Calculated properties

HSE06 predicts that missing O atom with H added, near the boundary of amorphous HfO2 on amorphous InGaZnO4 (1.9 Å into the a-HfO2 from interface 1) (remark: one site in one model; includes a wider rearrangement of the stack; a lower structure may be missing; the passivant doesn't stay bonded at the defect; binding against interstitial H probably comes from the glass's unlike sites, not an attraction; not checked against measurements) has a binding energy (positive if bound) relative to interstitial H 5.6 Å into the amorphous HfO2 (Fermi level at mid-gap of amorphous InGaZnO4) of 0.37 eV.